Simulation summary

At the DFT-PBEsol level, Ga substituting for Si (site 3 of 6) in Ge2Si3 in Cm (1 in 18) shows a lattice constant a of 6.788 Å, a lattice constant b of 3.919 Å, a lattice constant c of 16.17 Å, a mean distance from the doped site to its 4 nearest neighbours of 2.420 Å and a change in volume per atom of 0.580 %.

According to MACE-MPA-0 (machine-learned potential), the (110) surface of chalcopyrite ZnSnAs2 (slab thickness = 6.2 Å) has a surface energy of 0.5 J/m².

At the DFT (LDA) level, Mo3ReS8 in Pmm2 (remark: doubtful: it includes the strain energy of another functional's geometry) shows a formation energy of -0.9 eV per atom.

At the vdW-DF-cx level, ZrGeO4 in P21/c shows an electron effective mass of 0.58 electron masses.

According to DFT-PBE, the (001) surface of AuIn4 in Ccce (slab thickness = 12.8 Å) (remark: doubtful: it includes the strain energy of another functional's geometry) has a surface energy of 0.5 J/m².

According to DFT-PBE, the (110) surface of ordered Sc0.5Al0.5N in P4/mmm (slab thickness = 8.6 Å) has a surface energy of 0.9 J/m².

At the DFT-PBE level, the (100) surface of NaZnSb in P4/nmm (11.2 Å film) shows a work function of 3.6 eV.

According to MACE-MPA-0 (machine-learned potential), a neutral Li vacancy defect in LiYAlSi2 in Imm2 (pure-element reservoirs, 35-atom supercell) has a formation energy of 1.3 eV.